Relaxed structures from a DFT study of interstitial O near the interface of amorphous Al2O3 on amorphous InGa3Zn2O8

They can include metastable forms and reference structures, such as a clean host or a free molecule. Learned potentials proposed many of the starting structures, and made any amorphous part.

A periodic cell (Al52Ga30In10O159Zn20), relaxed in r2SCAN:
271
Lattice="11 0 0 0 11 0 0 0 25.3497" pbc="T T T"
O 7.828 9.367 0.24
Ga 8.312 3.903 0.302
O 0.238 9.913 0.286
In 2.469 3.921 0.467
Zn 7.495 0.293 0.68
Zn 3.54 0.683 0.714
O 5.619 7.229 0.857
Ga 9.55 9.088 0.938
Ga 5.504 5.25 0.979
Ga 3.378 7.367 1.02
O 5.768 3.177 1.246
O 3.651 5.497 1.158
O 8.937 5.465 1.157
In 10.956 6.195 1.245
O 1.466 7.738 1.198
O 8.98 2.824 1.647
O 2.948 2.297 1.701
Zn 10.924 2.869 1.719
O 3.254 10.088 1.732
O 0.336 0.984 1.771
Zn 1.4 9.718 1.907
O 8.96 10.54 2.144
O 6.265 0.337 2.206
O 0.793 4.472 2.318
O 9.843 7.785 2.332
Ga 6.025 2.074 2.65
O 5.988 5.489 2.813
Zn 8.287 6.384 2.795
O 3.877 7.823 2.797
Ga 10.255 0.371 3.165
O 7.256 7.975 3.178
Zn 8.703 3.639 3.334
Ga 5.593 7.286 3.272
Ga 2.809 2.009 3.482
Ga 3.819 9.846 3.455
In 7.275 9.998 3.487
O 0.351 9.828 3.605
O 4.633 2.529 3.888
Zn 4.771 4.566 3.933
O 0.948 6.717 3.882
O 7.26 2.439 3.976
Ga 10.698 8.062 3.961
O 2.84 0.335 4.132
Ga 1.257 4.814 4.083
O 9.99 1.868 4.273
O 8.725 5.225 4.326
Zn 2.795 7.128 4.375
O 5.394 9.772 4.396
O 1.724 2.939 4.59
O 3.094 5.189 4.689
O 8.666 10.679 4.929
O 5.102 7.219 5.129
O 2.926 8.919 5.066
Zn 1.575 10.346 5.129
Ga 8.308 1.511 5.236
Ga 5.498 2.442 5.577
O 5.908 4.254 5.639
O 10.031 7.992 5.64
O 0.518 4.697 5.833
Zn 10.721 2.894 5.858
Ga 4.614 8.857 5.971
O 6.658 1.136 6.142
In 7.816 4.983 6.239
Zn 4.815 5.868 6.403
O 8.773 2.856 6.51
In 2.445 3.866 6.535
Zn 10.748 6.326 6.593
O 4.047 2.434 6.738
In 9.128 9.569 6.696
O 0.525 10.3 6.688
O 4.545 10.446 6.999
O 7.095 9.154 7.2
O 0.968 2.443 7.433
O 1.358 7.052 7.438
Ga 6.32 10.799 7.421
O 9.2 5.743 7.506
O 6.323 6.025 7.639
O 3.659 5.094 7.744
Ga 0.86 8.738 7.747
Zn 1.522 0.571 7.751
O 4.223 8.047 7.796
O 8.844 0.241 8.089
Ga 4.451 1.924 8.45
In 8.049 2.215 8.487
O 10.129 8.838 8.471
O 6.133 1.177 8.713
Zn 2.897 6.708 8.684
Ga 3.868 9.787 8.679
In 6.196 7.824 8.774
O 3.158 0.741 8.887
Ga 5.457 4.834 8.929
O 2.025 9.553 8.864
O 7.14 4.005 9.046
Ga 0.389 2.734 9.201
Zn 8.794 5.121 9.268
O 9.672 3.225 9.526
O 5.521 9.72 9.605
O 0.256 0.876 9.711
O 4.522 3.3 9.66
O 1.644 3.956 9.787
Ga 9.598 10.936 9.79
Ga 9.521 7.907 9.919
O 4.892 6.298 9.965
O 7.793 7.336 9.991
Zn 1.92 0.051 10.348
O 10.075 6.233 10.382
Zn 6.322 0.252 10.564
O 8.228 1.018 10.566
O 2.122 6.937 10.575
Ga 3.098 3.349 10.812
O 9.8 9.479 10.988
In 0.778 5.402 11.152
O 3.04 9.805 11.26
O 2.48 1.74 11.483
In 9.202 2.599 11.662
Zn 7.87 6.312 11.728
Ga 4.471 6.357 11.762
Ga 2.228 8.301 11.84
O 0.053 3.54 12.012
O 3.55 4.674 12.034
O 5.341 1.012 12.057
O 8.222 4.453 12.093
O 6.111 6.908 12.414
Zn 3.701 0.155 12.494
O 10.324 1.07 12.799
Ga 1.104 1.53 12.758
Ga 9.883 9.122 12.841
O 3.517 7.488 12.94
O 0.67 8.358 12.943
O 8.539 7.832 12.988
O 0.716 5.667 13.256
Ga 6.208 1.845 13.409
O 2.003 0.035 13.467
Ga 6.771 8.266 13.521
O 8.055 2.097 13.607
O 6.016 3.664 13.609
Al 0.22 4.068 13.775
Zn 4.135 4.093 13.752
Al 7.862 4.068 13.78
O 6.61 10.056 13.789
O 1.449 2.795 13.989
Al 0.771 7.096 14.223
O 9.739 10.056 14.421
O 9.596 3.999 14.492
Ga 9.479 0.969 14.575
O 7.534 5.574 14.773
Al 3.781 7.519 14.776
O 4.225 5.713 14.956
O 5.559 1.369 15.137
O 5.801 7.625 15.065
O 3.444 9.311 15.078
Al 2.079 10.481 15.116
O 2.136 6.842 15.255
O 10.399 7.357 15.254
Al 6.53 10.855 15.335
O 3.351 3.439 15.514
Al 5.89 5.808 15.57
Al 8.852 6.548 15.601
O 10.646 1.92 15.844
Al 1.569 2.517 15.773
O 0.876 4.306 15.801
Al 2.576 5.154 15.821
O 8.117 0.395 15.934
Al 10.007 9.04 15.927
O 2.388 0.961 16.014
O 8.323 8.239 16.041
O 0.744 9.681 16.01
Al 4.846 2.701 16.196
Al 9.979 3.62 16.29
O 5.896 4.132 16.403
O 5.808 9.805 16.533
Al 6.663 8.207 16.714
Al 4.137 9.348 16.734
O 8.262 2.921 16.84
O 9.195 5.253 16.77
O 4.134 7.635 17.01
Al 7.496 4.491 17.101
O 6.779 6.372 17.116
Al 8.055 1.293 17.48
O 2.694 5.302 17.568
O 2.979 10.201 17.623
O 4.395 1.965 17.701
O 1.674 2.584 17.739
Al 1.224 9.647 17.743
Al 2.776 1.025 17.9
O 10.487 3.527 18.15
Al 2.963 6.971 18.145
O 10.294 9.168 18.081
O 1.514 7.988 18.233
O 6.634 0.688 18.359
Al 1.379 4.33 18.367
O 6.956 8.52 18.448
O 1.005 0.238 18.546
O 9.462 0.874 18.474
Al 0.038 1.833 18.498
O 0.35 5.766 18.656
O 7.892 4.901 18.796
Al 9.723 5.09 18.893
Al 7.376 6.83 18.912
O 9.149 6.887 18.995
Al 10.878 7.488 18.954
Al 5.156 1.54 19.285
Al 6.45 10.052 19.346
Al 9.53 10.291 19.331
O 7.094 3.853 19.427
O 4.802 9.264 19.613
O 3.419 0.888 19.674
O 3.556 6.739 19.775
O 6.079 6.313 20.037
O 2.032 4.217 20.09
O 0.574 1.922 20.217
O 8.032 10.08 20.213
Al 1.105 0.166 20.449
O 5.619 2.75 20.52
O 5.719 0.315 20.593
Al 5.018 7.753 20.605
O 2.191 9.726 20.607
Al 6.006 4.593 20.697
O 9.827 4.742 20.656
O 0.218 7.541 20.697
Al 3.897 10.425 20.669
O 10.533 10.357 20.744
Al 2.971 5.523 20.884
Al 1.403 3.018 21.259
O 4.369 4.7 21.587
Al 0.059 5.86 21.552
Al 1.778 8.175 21.554
O 6.373 8.45 21.589
Al 6.56 1.624 21.657
O 1.805 6.278 21.947
O 3.68 8.128 21.878
Al 7.63 9.576 21.886
O 8.258 2.353 21.97
Al 8.848 4.207 22.064
O 7.179 4.878 22.105
O 1.071 0.431 22.252
O 2.757 2.43 22.288
O 0.479 3.981 22.381
O 3.967 10.895 22.512
Al 10.67 10.226 22.571
Al 4.193 3.352 22.738
O 9.145 9.095 22.725
O 7.008 0.077 22.781
O 9.793 6.003 22.807
O 5.673 2.42 23.004
O 0.868 8.872 23.042
Al 2.539 0.799 23.051
Al 6.624 5.784 23.517
Al 4.249 7.899 23.503
Al 8.733 1.755 23.587
O 5.051 6.393 23.628
Al 9.282 7.498 23.553
Al 5.4 10.776 23.591
O 10.04 0.572 23.893
O 9.293 3.604 23.918
Al 0.073 3.974 24.058
O 7.632 7.128 24.083
O 5.419 9.113 24.17
O 4.055 3.464 24.501
O 2.913 8.041 24.647
O 2.125 0.549 24.709
Al 5.71 2.55 24.849
Al 1.087 8.42 24.786
O 7.564 1.93 24.92
O 6.694 4.611 24.9
O 5.157 0.81 24.999
O 0.922 5.187 24.989
O 10.31 7.718 24.986
O 0.548 2.622 25.103
Al 6.611 8.189 25.107
Al 0.426 0.767 25.25

A periodic cell (Al52Ga30In10O159Zn20), relaxed in r2SCAN:
271
Lattice="11 0 0 0 11 0 0 0 25.3497" pbc="T T T"
O 7.885 9.396 0.256
O 0.325 9.927 0.316
Ga 8.365 3.979 0.363
In 2.551 3.902 0.455
Zn 7.55 0.322 0.665
Zn 3.645 0.666 0.696
O 5.617 7.201 0.756
Ga 5.547 5.235 0.997
Ga 3.473 7.356 1.012
Ga 9.615 9.116 0.953
O 5.809 3.19 1.217
O 3.697 5.477 1.184
O 9.012 5.518 1.198
O 1.553 7.75 1.215
In 0.045 6.219 1.277
O 3.033 2.279 1.681
O 9.011 2.852 1.672
Zn 10.954 2.886 1.747
O 3.322 10.088 1.727
O 0.399 1.011 1.814
Zn 1.471 9.702 1.94
O 9.014 10.575 2.148
O 6.283 0.343 2.163
O 0.846 4.477 2.32
O 9.899 7.821 2.344
Ga 6.051 2.082 2.625
O 6.027 5.5 2.823
Zn 8.355 6.417 2.828
O 3.953 7.816 2.797
O 7.281 7.998 3.102
Ga 10.307 0.382 3.195
Ga 5.646 7.282 3.343
Zn 8.723 3.64 3.374
Ga 2.843 2 3.459
Ga 3.879 9.847 3.454
In 7.31 10.018 3.456
O 0.406 9.841 3.627
O 4.664 2.527 3.87
Zn 4.792 4.561 3.923
O 0.965 6.715 3.864
O 7.285 2.417 3.96
Ga 10.739 8.083 3.98
O 2.89 0.332 4.127
Ga 1.296 4.808 4.086
O 10.009 1.873 4.303
Zn 2.809 7.134 4.333
O 8.725 5.234 4.35
O 5.448 9.761 4.395
O 1.776 2.943 4.571
O 3.127 5.213 4.689
O 8.685 10.669 4.929
O 2.977 8.908 5.043
Ga 8.31 1.496 5.242
O 5.189 7.213 5.169
Zn 1.643 10.353 5.155
Ga 5.491 2.421 5.576
O 5.9 4.233 5.636
O 10.031 7.976 5.635
O 0.529 4.686 5.82
Zn 10.683 2.917 5.9
Ga 4.652 8.844 5.979
O 6.654 1.117 6.133
In 7.789 4.984 6.251
Zn 4.779 5.85 6.402
O 8.747 2.846 6.52
In 2.438 3.832 6.537
Zn 10.746 6.309 6.6
O 4.038 2.405 6.733
In 9.111 9.543 6.695
O 0.552 10.278 6.682
O 4.535 10.437 6.994
O 7.071 9.135 7.185
O 0.945 2.441 7.445
O 1.366 7.029 7.428
Ga 6.311 10.787 7.42
O 9.203 5.705 7.504
O 6.3 5.996 7.635
O 3.636 5.066 7.741
Ga 0.862 8.713 7.743
Zn 1.477 0.562 7.78
O 4.212 8.03 7.779
O 8.827 0.218 8.089
Ga 4.425 1.893 8.45
O 10.12 8.78 8.428
In 8.02 2.201 8.494
O 6.111 1.159 8.708
Zn 2.88 6.683 8.71
Ga 3.847 9.765 8.666
In 6.17 7.8 8.77
O 3.131 0.711 8.89
Ga 5.425 4.809 8.924
O 2.013 9.509 8.889
O 7.111 3.989 9.064
Ga 0.358 2.726 9.217
Zn 8.762 5.119 9.273
O 9.637 3.208 9.533
O 5.498 9.697 9.595
O 0.24 0.856 9.7
O 4.486 3.276 9.652
O 1.602 3.945 9.812
Ga 9.568 10.941 9.8
O 4.831 6.283 9.932
O 7.787 7.282 9.94
Ga 9.511 7.876 9.891
Zn 1.9 0.009 10.365
O 10.066 6.21 10.378
Zn 6.281 0.221 10.568
O 8.184 1.007 10.558
O 2.101 6.907 10.613
Ga 3.068 3.324 10.811
O 9.799 9.457 10.942
In 0.744 5.373 11.201
O 3.014 9.769 11.293
O 2.421 1.731 11.484
In 9.128 2.609 11.668
Zn 7.841 6.302 11.716
Ga 4.414 6.352 11.735
Ga 2.191 8.273 11.89
O 5.265 1.037 12.004
O 3.509 4.66 12.018
O 10.976 3.522 12.058
O 8.162 4.453 12.124
O 6.064 6.884 12.354
Zn 3.642 0.151 12.511
Ga 1.013 1.539 12.729
O 10.239 1.039 12.762
Ga 9.837 9.088 12.79
O 8.479 7.836 12.906
O 3.482 7.436 12.964
O 0.617 8.317 12.976
Ga 6.155 1.877 13.334
O 0.632 5.63 13.288
O 1.899 0.021 13.423
Ga 6.715 8.209 13.502
O 7.992 2.104 13.581
O 5.959 3.676 13.675
O 6.547 10.015 13.692
Al 7.795 4.107 13.824
Zn 4.088 4.164 13.751
Al 0.115 4.057 13.866
O 1.289 2.737 14.028
Al 0.689 7.048 14.268
O 9.68 10.026 14.36
Ga 9.41 0.953 14.528
O 9.482 3.99 14.591
O 7.476 5.608 14.787
Al 3.754 7.477 14.805
O 5.48 1.329 15.012
O 4.211 5.68 15.044
O 5.741 7.608 15.04
O 3.323 9.295 15.027
Al 1.935 10.439 15.062
Al 6.452 10.824 15.225
O 2.091 6.8 15.252
O 10.289 7.266 15.28
O 3.261 3.405 15.451
Al 5.898 5.746 15.676
O 8.045 0.359 15.84
Al 1.425 2.501 15.794
O 0.826 4.303 15.813
Al 2.523 5.119 15.84
Al 8.734 6.461 15.786
Al 9.913 8.976 15.819
O 10.471 1.914 15.897
O 2.187 0.908 15.991
O 0.628 9.623 16.002
Al 4.747 2.636 16.057
O 8.255 8.231 16.063
Al 9.746 3.59 16.405
O 5.708 9.81 16.431
O 5.766 4.056 16.511
Al 6.563 8.233 16.693
Al 4.042 9.376 16.654
O 9.108 5.207 16.958
O 4.071 7.668 16.971
O 8.098 2.819 17.073
O 6.659 6.45 17.16
Al 8.053 1.112 17.437
O 4.316 1.745 17.469
O 2.636 5.292 17.591
O 2.901 10.171 17.614
O 1.604 2.574 17.727
Al 1.139 9.62 17.739
Al 2.668 0.984 17.837
Al 6.997 3.989 17.77
Al 2.933 6.976 18.121
O 6.607 0.504 18.242
O 10.402 3.492 18.199
O 1.481 7.966 18.213
O 10.298 9.157 18.187
Al 1.264 4.336 18.356
O 6.919 8.587 18.419
O 9.424 0.798 18.499
Al 10.98 1.816 18.512
O 0.964 0.228 18.558
O 0.249 5.767 18.65
Al 9.539 5.142 18.847
Al 7.339 6.868 18.849
Al 10.841 7.491 18.936
Al 5.147 1.408 19.005
O 9.095 6.953 19.016
O 5.904 3.072 19.105
O 7.613 4.944 19.104
Al 6.485 10.056 19.356
Al 9.531 10.249 19.398
O 3.438 0.942 19.596
O 3.572 6.806 19.749
O 4.834 9.412 19.714
O 1.995 4.212 20.073
O 6.103 6.567 20.125
O 0.556 1.92 20.217
O 8.019 10.076 20.268
O 6.616 3.118 20.4
Al 1.065 0.183 20.464
O 5.782 0.655 20.533
O 9.87 4.833 20.623
O 2.191 9.778 20.606
Al 6.354 4.914 20.689
O 0.245 7.622 20.679
Al 4.991 7.881 20.673
Al 3.846 10.542 20.666
Al 3.047 5.488 20.778
O 10.51 10.396 20.822
Al 1.358 3.036 21.259
O 4.528 4.624 21.357
Al 0.076 5.971 21.435
Al 1.81 8.2 21.544
Al 6.783 1.667 21.66
O 6.293 8.601 21.728
O 1.838 6.22 21.854
O 3.652 8.164 21.91
Al 7.664 9.597 21.949
O 8.456 2.395 22.065
Al 9.109 4.254 22.135
O 7.413 4.992 22.142
O 1.114 0.476 22.268
O 2.775 2.535 22.286
O 0.285 3.816 22.402
O 3.998 10.973 22.465
Al 10.718 10.26 22.631
Al 4.265 3.442 22.673
O 7.044 0.119 22.754
O 9.929 6.044 22.817
O 9.186 9.12 22.778
O 5.763 2.526 22.866
Al 2.582 0.886 23.053
O 0.913 8.884 23.057
Al 6.722 5.816 23.539
O 5.125 6.378 23.454
Al 4.32 7.898 23.496
Al 5.436 10.786 23.53
Al 9.364 7.515 23.582
Al 8.885 1.848 23.689
O 10.126 0.599 23.977
O 9.364 3.673 24.071
Al 0.148 3.993 24.115
O 7.703 7.165 24.116
O 5.438 9.151 24.213
O 4.146 3.526 24.44
O 2.976 8 24.639
O 2.201 0.577 24.709
Al 5.787 2.597 24.776
Al 1.164 8.424 24.801
O 5.189 0.875 24.896
O 7.604 1.944 24.909
O 6.754 4.637 24.908
O 1.023 5.213 24.992
O 10.383 7.738 25.016
Al 6.662 8.231 25.123
O 0.646 2.643 25.152
Al 0.521 0.781 25.303

A periodic cell (Al52Ga30In10O159Zn20), relaxed in r2SCAN:
271
Lattice="11 0 0 0 11 0 0 0 25.3497" pbc="T T T"
O 7.88 9.363 0.227
Ga 8.39 4.002 0.29
O 0.304 9.885 0.314
In 2.56 3.889 0.437
Zn 3.616 0.666 0.668
Zn 7.564 0.312 0.755
O 5.636 7.195 0.774
Ga 9.595 9.085 0.944
Ga 5.56 5.232 0.978
Ga 3.443 7.335 1.002
O 5.792 3.18 1.212
O 3.706 5.464 1.16
O 8.95 5.525 1.248
O 1.526 7.713 1.199
In 0 6.189 1.277
O 8.969 2.862 1.632
O 2.993 2.273 1.673
Zn 10.919 2.86 1.697
O 3.301 10.099 1.726
O 0.352 0.981 1.773
Zn 1.455 9.684 1.922
O 6.258 0.341 2.2
O 8.977 10.553 2.152
O 0.776 4.45 2.341
O 9.885 7.817 2.349
Ga 6.039 2.092 2.628
O 6.009 5.493 2.82
O 3.923 7.814 2.781
Zn 8.33 6.435 2.859
Ga 10.289 0.372 3.175
O 7.256 8.002 3.151
Zn 8.685 3.689 3.311
Ga 5.617 7.277 3.318
Ga 2.821 2.006 3.457
Ga 3.85 9.855 3.452
In 7.279 10.015 3.502
O 0.388 9.836 3.615
O 4.644 2.535 3.868
Zn 4.77 4.569 3.92
O 0.95 6.71 3.873
O 7.277 2.446 3.952
Ga 10.728 8.079 3.983
O 2.865 0.339 4.129
Ga 1.261 4.8 4.088
O 10.006 1.857 4.289
Zn 2.799 7.126 4.332
O 8.72 5.236 4.365
O 5.408 9.767 4.412
O 1.752 2.935 4.583
O 3.101 5.199 4.685
O 8.668 10.678 4.942
O 2.939 8.91 5.038
Zn 1.608 10.358 5.145
Ga 8.309 1.519 5.222
O 5.129 7.213 5.152
Ga 5.48 2.438 5.571
O 5.894 4.247 5.638
O 10.034 7.99 5.648
O 0.518 4.686 5.834
Zn 10.7 2.897 5.873
Ga 4.605 8.844 5.979
O 6.646 1.13 6.114
In 7.796 4.976 6.261
Zn 4.788 5.853 6.405
O 8.754 2.85 6.516
In 2.436 3.846 6.537
Zn 10.739 6.313 6.602
O 4.036 2.418 6.738
In 9.121 9.565 6.708
O 0.537 10.286 6.689
O 4.522 10.439 6.999
O 7.081 9.156 7.204
O 0.949 2.439 7.446
O 1.351 7.037 7.448
Ga 6.3 10.801 7.391
O 9.195 5.727 7.518
O 6.3 6.016 7.643
O 3.639 5.077 7.749
Zn 1.492 0.564 7.775
O 4.204 8.04 7.79
Ga 0.853 8.723 7.755
O 8.848 0.237 8.098
Ga 4.433 1.91 8.454
In 8.03 2.204 8.492
O 10.119 8.812 8.465
O 6.117 1.16 8.7
Zn 2.88 6.693 8.707
Ga 3.848 9.778 8.681
In 6.173 7.82 8.775
O 3.138 0.73 8.899
Ga 5.43 4.825 8.93
O 2.01 9.537 8.882
O 7.115 3.995 9.046
Ga 0.361 2.731 9.212
Zn 8.77 5.118 9.28
O 9.642 3.216 9.54
O 5.485 9.7 9.623
O 0.239 0.87 9.72
O 4.496 3.288 9.662
O 1.603 3.954 9.814
Ga 9.577 10.938 9.809
Ga 9.504 7.895 9.92
O 4.846 6.294 9.954
O 7.776 7.317 9.976
Zn 1.9 0.036 10.367
O 10.051 6.222 10.401
Zn 6.289 0.232 10.565
O 8.192 1.009 10.57
O 2.092 6.926 10.608
Ga 3.071 3.34 10.813
O 9.789 9.47 10.984
In 0.745 5.389 11.194
O 3.004 9.792 11.293
O 2.437 1.744 11.495
In 9.146 2.6 11.674
Zn 7.845 6.31 11.729
Ga 4.429 6.363 11.755
Ga 2.189 8.29 11.88
O 5.297 1.027 12.036
O 3.513 4.675 12.026
O 10.986 3.535 12.059
O 8.171 4.452 12.116
O 6.074 6.896 12.397
Zn 3.66 0.161 12.508
O 10.268 1.043 12.793
Ga 1.043 1.543 12.757
Ga 9.846 9.111 12.839
O 3.487 7.471 12.961
O 8.501 7.832 12.961
O 0.627 8.341 12.984
O 0.66 5.655 13.291
Ga 6.169 1.866 13.379
O 1.944 0.041 13.458
Ga 6.736 8.234 13.523
O 8.013 2.113 13.606
O 5.964 3.675 13.66
Zn 4.078 4.127 13.75
Al 0.145 4.071 13.839
Al 7.808 4.093 13.811
O 6.561 10.03 13.752
O 1.358 2.782 14.017
Al 0.71 7.078 14.269
O 9.693 10.023 14.429
Ga 9.43 0.942 14.563
O 9.517 4.039 14.572
O 7.483 5.607 14.772
Al 3.747 7.508 14.799
O 4.195 5.705 14.995
O 5.503 1.353 15.082
O 5.763 7.61 15.072
O 3.383 9.312 15.066
Al 2.005 10.471 15.1
O 2.099 6.831 15.269
O 10.338 7.288 15.319
Al 6.472 10.841 15.287
O 3.293 3.436 15.488
Al 5.868 5.78 15.606
Al 8.778 6.49 15.696
O 10.542 1.921 15.85
Al 1.478 2.515 15.791
O 0.825 4.308 15.831
Al 2.531 5.142 15.838
O 8.058 0.379 15.892
Al 9.952 8.999 15.937
O 2.281 0.949 16.012
O 0.688 9.655 16.007
Al 4.802 2.698 16.121
O 8.268 8.208 16.067
Al 9.834 3.579 16.361
O 5.836 4.117 16.464
O 5.755 9.808 16.498
Al 6.594 8.204 16.71
Al 4.086 9.368 16.712
O 8.141 2.883 16.936
O 9.024 5.195 16.915
O 4.1 7.654 16.995
O 6.709 6.36 17.166
Al 7.354 4.428 17.355
Al 8.028 1.222 17.457
O 4.339 1.924 17.592
O 2.642 5.304 17.587
O 2.936 10.206 17.625
O 1.605 2.587 17.742
Al 1.185 9.638 17.738
Al 2.714 1.029 17.874
Al 2.932 6.981 18.129
O 10.256 9.136 18.079
O 10.391 3.492 18.181
O 1.477 7.974 18.196
O 6.592 0.639 18.31
Al 1.273 4.349 18.345
O 9.44 0.821 18.44
O 6.906 8.535 18.43
Al 10.984 1.826 18.532
O 0.966 0.231 18.559
O 0.207 5.754 18.564
Al 9.548 5.075 18.938
Al 7.325 6.844 18.911
Al 10.831 7.463 18.913
Al 5.143 1.57 19.135
O 7.593 4.776 19.082
O 9.073 6.885 19.058
Al 6.438 10.061 19.323
Al 9.531 10.273 19.332
O 3.425 0.958 19.63
O 4.791 9.34 19.62
O 3.543 6.799 19.758
O 5.882 2.942 20.066
O 1.96 4.265 20.079
O 6.055 6.45 20.091
O 0.562 1.926 20.236
O 8.019 10.055 20.179
Al 1.083 0.179 20.458
Al 6.248 4.704 20.518
O 5.694 0.435 20.562
O 0.299 7.561 20.627
Al 4.987 7.838 20.623
O 2.206 9.771 20.594
Al 3.887 10.509 20.646
O 9.916 4.768 20.657
Al 3.033 5.507 20.823
O 10.529 10.346 20.755
O 8.278 1.917 21.05
Al 6.525 1.794 21.348
Al 1.359 3.059 21.267
O 4.462 4.646 21.429
Al 0.151 5.918 21.465
Al 1.834 8.185 21.519
O 6.314 8.596 21.625
O 1.882 6.279 21.912
O 3.683 8.185 21.886
Al 7.69 9.571 21.852
O 7.314 4.881 22.032
Al 9.092 4.434 22.23
O 1.091 0.429 22.264
O 2.768 2.474 22.26
O 8.775 2.528 22.307
O 0.459 4.003 22.428
O 4.008 10.946 22.482
Al 10.726 10.183 22.574
Al 4.236 3.397 22.66
O 9.87 6.145 22.681
O 9.179 9.079 22.695
O 7.191 0.091 22.843
O 5.774 2.485 22.801
Al 2.567 0.835 23.041
O 0.911 8.84 23.035
Al 8.521 1.22 23.537
Al 6.667 5.757 23.451
O 5.098 6.392 23.488
Al 4.299 7.908 23.486
Al 5.462 10.79 23.532
Al 9.323 7.522 23.557
O 10.046 0.397 23.922
Al 0.126 3.979 24.123
O 9.365 4.049 24.069
O 7.668 7.106 24.053
O 5.46 9.139 24.168
O 4.144 3.471 24.42
O 2.968 8.018 24.641
O 2.162 0.551 24.698
Al 5.806 2.6 24.774
Al 1.14 8.391 24.786
O 5.187 0.877 24.888
O 7.612 1.883 24.89
O 6.708 4.58 24.851
O 1.029 5.168 25.037
O 10.352 7.704 24.992
O 0.541 2.576 25.094
Al 6.66 8.187 25.082
Al 0.457 0.733 25.254
